Calculated properties

Crystal  Functional  Remark  Step attachment energy at the ascending step edge, relative to the terrace (negative if bound to the step) [eV]
a single Zr adatom at an A step (with a square microfacet) of Cu(111)  r2SCAN+rVV10  the adatom is metastable, as it's lower once it enters or rearranges the surface  -1.069